Computed values

Q: What does ωB97X-D3(BJ) give for gaseous IrO2Br⁻ (doublet, anion of: bromodioxoiridium)?
A: The Ir–O interatomic distance (central atom to ligand) is 1.725 Å, the distance between Ir and Br is 2.402 Å, the θ_Br-Ir-O is 116 degrees and the θ(O–Ir–O) is 127 degrees.

Q: What does ωB97X-D3(BJ) give for gaseous IrO2Br2 (name: dibromodioxoiridium)?
A: The Ir–O interatomic distance (central atom to ligand) is 1.703 Å, the Ir–Br interatomic distance (central atom to ligand) is 2.359 Å, the θ(Br–Ir–Br) is 90 degrees, the smallest Br–Ir–O valence angle is 110 degrees, the max. bond angle Br-Ir-O is 111 degrees and the θ(O–Ir–O) is 121 degrees.

Q: What does ωB97X-D3(BJ) give for the product complex of the gas-phase protolysis Ir(acac)(CO)2 + HCl → IrCl(CO)2 + Hacac (singlet; Hacac: acetylacetone (enol), acac: acetylacetonate)?
A: The Ir-O internuclear distance for the bond broken in going from reactants to products is 2.12 Å, the bond order (Mayer) of the Ir–O bond broken on going from reactants to products is 0.29, the H-Cl internuclear distance for the bond broken in going from reactants to products is 4.03 Å, the bond order (Mayer) of the H–Cl bond broken on going from reactants to products is 0.00, the iridium–chlorine distance for the bond that the reaction forms is 2.33 Å and the Mayer bond order of the Ir–Cl bond formed in the reaction is 0.74.

Q: What does ωB97X-D3(BJ) give for the gas-phase protolysis Ir(MeCp)(cod) + CH3OH → Ir(CH3O)(cod) + MeCpH (MeCpH: 1-methylcyclopentadiene, cod: 1,5-cyclooctadiene)?
A: The length of the new iridium–oxygen bond in the first reaction product is 1.93 Å, the Mayer bond order (MBO) of the newly formed Ir–O bond in the first product is 0.77, the partial atomic charge (Hirshfeld) on Ir in product 1 is 0.30 e, the new H–C bond length in the second product is 1.11 Å and the Mayer bond order (MBO) of the newly formed H–C bond in the second product is 0.92.

Q: What does PBE0-D3(BJ) give for gaseous Ir(acac)3 (acac: acetylacetonato)?
A: The Ir-L bond length (L bound through O) is 2.001 Å, the IAO net atomic charge on the central iridium atom is 1.28 e and the Bader charge of the central Ir atom is 1.66 e.

Q: What does ωB97X-D3(BJ) give for the transition state of the gas-phase ligand exchange Ir(acac)(CO)2 + BH3 → IrH(CO)2 + BH2OC(CH3)(CHC(CH3)(O)) (singlet path, step 1 of 2; acac: acetylacetonate)?
A: The Ir-O internuclear distance for the bond broken in going from reactants to products is 2.08 Å, the bond order (Mayer) of the Ir–O bond broken on going from reactants to products is 0.63, the B-H internuclear distance for the bond broken in going from reactants to products is 1.25 Å, the bond order (Mayer) of the B–H bond broken on going from reactants to products is 0.84, the iridium–hydrogen distance for the bond that the reaction forms is 2.09 Å and the Mayer bond order of the Ir–H bond formed in the reaction is 0.12.

Task: estimate the ωB97X-D3(BJ) result for gaseous IrO2I2⁻ (singlet, anion of: diiododioxoiridium).
Answer: Ir–O interatomic distance (central atom to ligand) 1.689 Å, Ir–I interatomic distance (central atom to ligand) 2.688 Å, θ(I–Ir–I) 180 degrees, θ_I-Ir-O 90 degrees and θ(O–Ir–O) 180 degrees

Q: What does ωB97X-D3(BJ) give for gaseous IrOF4 (name: tetrafluorooxoiridium)?
A: The distance between Ir and O is 1.654 Å, the shortest centre–ligand Ir–F bond distance is 1.824 Å, the longest centre–ligand distance r_max(Ir–F) is 1.900 Å, the smallest F–Ir–F bond angle is 87 degrees, the largest fluorine–iridium–fluorine bond angle is 167 degrees and the smallest F–Ir–O valence angle is 96 degrees.

Q: What does ωB97X-D3(BJ) give for the product complex of the gas-phase ligand exchange Ir(acac)(CO)2 + AlH3 → IrH(CO)2 + AlH2(acac) (singlet; acac: acetylacetonate)?
A: The Ir-O internuclear distance for the bond broken in going from reactants to products is 2.05 Å, the bond order (Mayer) of the Ir–O bond broken on going from reactants to products is 0.40, the Al-H internuclear distance for the bond broken in going from reactants to products is 2.52 Å, the bond order (Mayer) of the Al–H bond broken on going from reactants to products is 0.10, the iridium–hydrogen distance for the bond that the reaction forms is 1.63 Å and the Mayer bond order of the Ir–H bond formed in the reaction is 0.78.